* Mo(C$_6$H$_6$)$_2$ (g) + 15 O$_2$ (g) = Mo (s) + 12 CO$_2$ (g) + 6 H$_2$O (g): optB88-vdW//rev-vdW-DF2 (remark: this method missed its lab check, putting depositions too far uphill) ΔE$_{el}$ for the reaction -63.22 eV, Gibbs reaction energy at 200 °C, all gases at 1 bar each -63.97 eV, Gibbs reaction energy at 300 °C, all gases at 1 bar each -64.23 eV, Gibbs reaction energy at 400 °C, all gases at 1 bar each -64.49 eV
* the reaction CoH(PF3)4(g) + 4 SiH3Cl(g) → CoSi2(s) + 4 PF3(g) + 2 SiCl2(g) + 13/2 H2(g): r2SCAN+rVV10//rev-vdW-DF2 (remark: this method missed its lab check, putting depositions too far uphill) ΔE$_{el}$ for the reaction 4.55 eV, Gibbs reaction energy at 200 °C, all gases at 1 bar each -0.79 eV, Gibbs reaction energy at 300 °C, all gases at 1 bar each -1.78 eV, Gibbs reaction energy at 400 °C, all gases at 1 bar each -2.77 eV